Simulation summary

Within r²SCAN+rVV10 shifted to the HSE06 gap, orthorhombic SbN2F5 in Immm, #71 is found to have a refractive index at 589 nm for light polarized along a of 1.38, a refractive index n_b at 589 nm of 1.49 and a real part of the refractive index for E ∥ c at 589 nm of 1.41.